Formula	Symmetry	System	Method	Remark	Result	experiment
TiNi4	I4/m	-	DFT-r2SCAN	-	a-axis length 5.639 Å; lattice parameter c 3.550 Å; calculated density 8.315 g/cm³; average nearest-neighbor distance 2.453 Å; avg. distance from Ti to its 12 NNs 2.533 Å	-
Cs2RbAsF6	Fm-3m	substitutional Si impurity at the As site (SiAs), site fraction 1/4	DFT-r2SCAN	-	a-axis length 9.430 Å; average distance from the impurity site to the 6 nearest atoms 1.710 Å; atomic volume change ΔΩ/Ω0 -0.051 %	-
HgZn4SSe4	Cm	-	DFT-r2SCAN	-	a-axis length 6.968 Å; lattice constant b 12.07 Å; lattice parameter c 16.79 Å	-
H-phase Ti2AlN	-	substitutional Bi impurity at the Ti site (BiTi), site fraction 1/16	DFT-r2SCAN	-	a-axis length 2.992 Å; lattice parameter c 14.03 Å; average distance from the impurity site to the 3 nearest atoms 2.698 Å; atomic volume change ΔΩ/Ω0 4.016 %	-
Nb3Ni5Sb5	C2	substitutional Mo impurity at the Nb site (MoNb) (site 1 of 2), site fraction 1/6	DFT-r2SCAN	-	a-axis length 13.01 Å; lattice constant b 5.932 Å; lattice parameter c 9.217 Å; average distance from the impurity site to the 4 nearest atoms 2.441 Å; atomic volume change ΔΩ/Ω0 -0.602 %	-
MgRhF6	R-3	-	DFT-r2SCAN	-	a-axis length 4.997 Å; lattice parameter c 13.55 Å	-
MnAuO3	P2_1/m	-	DFT-r2SCAN	not the ground state	a-axis length 4.479 Å; lattice constant b 5.906 Å; lattice parameter c 4.932 Å; calculated density 7.695 g/cm³; average nearest-neighbor distance 1.944 Å; conventional unit cell angle β 97.14 °	-
MgAuF5	P-1	Ag substituting for Mg, 1 in 4	DFT-HSE06	-	a-axis length 3.872 Å; lattice constant b 5.203 Å; lattice parameter c 5.560 Å; average distance from the impurity site to the 6 nearest atoms 2.207 Å; atomic volume change ΔΩ/Ω0 4.893 %	-
Ga3AlP2Sb2	Amm2	-	DFT-r2SCAN	-	a-axis length 4.099 Å; lattice constant b 8.189 Å; lattice parameter c 11.63 Å	-
SrCuNiF6	C2	-	DFT-HSE06	-	a-axis length 5.443 Å; lattice constant b 8.949 Å; lattice parameter c 5.243 Å; calculated density 4.215 g/cm³; average nearest-neighbor distance 2.002 Å; conventional unit cell angle β 92.06 °	-
Zr2PdNiCu2In2	P-4m2	substitutional Co impurity at the Cu site (CoCu) (site 2 of 2), site fraction 1/8	DFT-r2SCAN	-	a-axis length 4.518 Å; lattice parameter c 6.443 Å; average distance from the impurity site to the 8 nearest atoms 2.796 Å; atomic volume change ΔΩ/Ω0 -0.123 %	-
Mg3Nb6O11	P-3m1	substitutional Be impurity at the Mg site (BeMg) (4-fold site), site fraction 1/9	DFT-r2SCAN	-	a-axis length 6.021 Å; lattice parameter c 7.430 Å; average distance from the impurity site to the 4 nearest atoms 1.790 Å; atomic volume change ΔΩ/Ω0 -1.412 %	-
Be2H4BNO3F2	R3	substitutional Ge impurity at the B site (GeB), site fraction 1/4	HSE06+D3	-	a-axis length 4.497 Å; lattice parameter c 19.24 Å; average distance from the impurity site to the 3 nearest atoms 1.755 Å; atomic volume change ΔΩ/Ω0 3.312 %	-
Ca2MnI6	-	substitutional Co impurity at the Mn site (CoMn) in a sheet, site fraction 1/4	DFT-r2SCAN	-	a-axis length 7.606 Å; vertical distance between the top and bottom atoms 3.454 Å; average distance from the impurity site to the 6 nearest atoms 2.853 Å; relative change in area per atom -0.491 %	-
ScTaCo2Bi2	Pmn2_1	-	DFT-r2SCAN	-	a-axis length 4.310 Å; lattice constant b 8.635 Å; lattice parameter c 6.106 Å; calculated density 11.13 g/cm³; average nearest-neighbor distance 2.546 Å; minimum distance between any two atoms 2.421 Å	-
Co4Pd	P-3m1	-	DFT-PBEsol	-	a-axis length 2.546 Å; lattice parameter c 20.30 Å; calculated density 9.973 g/cm³; average nearest-neighbor distance 2.436 Å; minimum distance between any two atoms 2.391 Å	-
AgCuZnSnTe4	I-4	substitutional Ga impurity at the Zn site (GaZn), site fraction 1/5	DFT-r2SCAN	-	a-axis length 6.265 Å; lattice parameter c 12.46 Å; average distance from the impurity site to the 4 nearest atoms 2.678 Å; atomic volume change ΔΩ/Ω0 0.573 %	-
AgNCO	P2_1/m	substitutional As impurity at the O site (AsO), site fraction 1/8	r2SCAN+D3(BJ)	-	a-axis length 3.365 Å; lattice constant b 6.452 Å; lattice parameter c 5.514 Å; average nearest-neighbor distance at the doped site 1.813 Å; atomic volume change ΔΩ/Ω0 5.331 %	-
SrMg5	P6/mmm	substitutional Pb impurity at the Mg site (PbMg) (6-fold site), x_Pb = 1.67%	DFT-r2SCAN	doubtful: differences from other cells or methods may come from unequal k-meshes, smearings or other settings	a-axis length 6.210 Å; lattice parameter c 5.011 Å; average distance from the impurity site to the 6 nearest atoms 3.104 Å	-
zircon (ZrSiO4)	-	substitutional C impurity at the Si site (CSi), x_C = 25%	DFT-HSE06	-	a-axis length 6.587 Å; lattice parameter c 5.826 Å; average distance from the impurity site to the 4 nearest atoms 1.410 Å; atomic volume change ΔΩ/Ω0 -3.316 %	-
Mg3Zr4	P63/m	-	DFT-r2SCAN	-	a-axis length 8.563 Å; lattice parameter c 5.005 Å	-
AlP	P42/mnm	-	DFT-HSE06	-	a-axis length 6.642 Å; lattice parameter c 3.889 Å; calculated density 2.244 g/cm³; average nearest-neighbor distance 2.352 Å; avg. distance from P to its 4 NNs 2.369 Å	AlP (cubic, F-43m): density = 2.4 g/cm³ (300 K)
Pt3Cu2	P-3m1	Zn substituting for Cu, 1 in 14	DFT-r2SCAN	-	a-axis length 2.717 Å; lattice parameter c 10.97 Å; average distance from the impurity site to the 12 nearest atoms 2.691 Å; atomic volume change ΔΩ/Ω0 0.279 %	-
Ca2Pd4InSn	-	film, in (10-10) orientation,, film thickness ~8 Å	DFT-PBEsol	-	a-axis length 4.552 Å; lattice constant b 8.940 Å; average nearest-neighbor distance 2.708 Å; vertical distance between the top and bottom atoms 6.223 Å	-
Co2FeSi	Fm-3m	Zn substituting for Co, 1 in 16	DFT-r2SCAN	-	a-axis length 5.623 Å; average distance from the impurity site to the 8 nearest atoms 2.483 Å; atomic volume change ΔΩ/Ω0 1.233 %	-
La6CN2O3	C2/m	substitutional F impurity at the O site (FO) (site 1 of 2), x_F = 11.1%	DFT-r2SCAN	-	a-axis length 16.22 Å; lattice constant b 3.735 Å; lattice parameter c 7.430 Å; average distance from the impurity site to the 6 nearest atoms 2.719 Å; atomic volume change ΔΩ/Ω0 0.162 %	-
ordered Ta0.5Nb0.5C	R3m	substitutional S impurity at the C site (SC) (site 5 of 8), x_S = 4.17%	DFT-r2SCAN	-	a-axis length 3.183 Å; lattice parameter c 62.44 Å; average distance from the impurity site to the 6 nearest atoms 2.511 Å; atomic volume change ΔΩ/Ω0 2.094 %	-
Be12Au	I4/mmm	substitutional In impurity at the Au site (InAu), site fraction 1/4	DFT-r2SCAN	-	a-axis length 7.366 Å; lattice parameter c 4.272 Å; average distance from the impurity site to the 20 nearest atoms 2.749 Å; atomic volume change ΔΩ/Ω0 1.456 %	-
barium indate	Ima2	substitutional Se impurity at the O site (SeO) (site 2 of 3), site fraction 1/20	DFT-HSE06	-	a-axis length 16.24 Å; lattice constant b 6.389 Å; lattice parameter c 6.153 Å; average distance from the impurity site to the 2 nearest atoms 2.518 Å; atomic volume change ΔΩ/Ω0 4.592 %	-
tetragonal zircon BiVO4	I41/amd	Sc substituting for Bi, 1 in 6	DFT-r2SCAN	-	a-axis length 7.242 Å; lattice parameter c 6.387 Å; average distance from the impurity site to the 8 nearest atoms 2.313 Å; atomic volume change ΔΩ/Ω0 -2.842 %	-
Zn3AsCl3	Pm	substitutional P impurity at the As site (PAs), site fraction 1/4	DFT-r2SCAN	-	a-axis length 6.519 Å; lattice constant b 4.012 Å; lattice parameter c 6.714 Å; average distance from the impurity site to the 4 nearest atoms 2.268 Å; atomic volume change ΔΩ/Ω0 -1.257 %	-
SnGe7SeTe7	P1	-	DFT-PBEsol	-	a-axis length 4.166 Å; lattice constant b 7.403 Å; lattice parameter c 14.45 Å	-